First-principles data

niobium gallium carbide MAX phase, relaxed using the r2SCAN functional
functional: r²SCAN
ballistic conductance per unit area across the (0001) plane: 0.366 ×10¹⁵ S/m²
ballistic conductance per unit area across the (10-10) plane: 0.637 ×10¹⁵ S/m²
ballistic conductance per unit area across the (11-20) plane: 0.636 ×10¹⁵ S/m²
ballistic conductance per unit area across the (10-11) plane: 0.633 ×10¹⁵ S/m²

Sn3Zr5Se [P63/mcm], relaxed using the r2SCAN functional
functional: r²SCAN + SOC
ballistic conductance per unit area across the (0001) plane: 0.254 ×10¹⁵ S/m²
ballistic conductance per unit area across the (10-10) plane: 0.166 ×10¹⁵ S/m²
ballistic conductance per unit area across the (11-20) plane: 0.169 ×10¹⁵ S/m²
ballistic conductance per unit area across the (10-11) plane: 0.231 ×10¹⁵ S/m²